Calculated properties

unimolecular gas-phase decomposition of TaO(NH2)2 to TaO(NH2) + NH2 by PBE0-D3(BJ)//ωB97X-D3(BJ) (remark: not checked against measurements) -> energy required to break the bond at T = 0 K 4.61 eV
Co at the fcc Ir Σ5 (310)[001] symmetric tilt GB, on an Ir site at a distance of 0.6 Å from the grain boundary plane, 1 solute atom per 0.94 nm² of boundary by DFT (r2SCAN) (remark: this method missed its lab check) -> energy change on moving the solute from a substitutional site in bulk Ir to the segregation site 0.30 eV